silicon, arsenic-sulfur pair (As_Si–S_Si), charge 0, spin 1/2, about Cs symmetry, nucleus: Si with 4 Si at 2.35 to 2.36 Å, 3.84 Å from the atom with the most spin, mean of 2 alike by r2SCAN on HSE06 geometries (remark: the cell is far too small for this state) -> net unpaired spin inside the atomic Voronoi polyhedron 0.010 electrons
the reaction SiH3N(CH3)2* → SiH2N(CH3)2* + H* on Si-terminated CoSi2(111) precovered with 3.4 (EtCp) per nm², 1.49 nm² cell by r2SCAN+rVV10//rev-vdW-DF2 (remark: the same calculation in rev-vdW-DF2 missed its lab check on clean surfaces' barriers; the layer has a lower arrangement that the search missed; the barrier may be too high, as the path starts above the reactants' lowest state) -> forward activation barrier from the adsorbed reactant 1.70 eV, transition-state energy relative to the gas-phase reactant 1.28 eV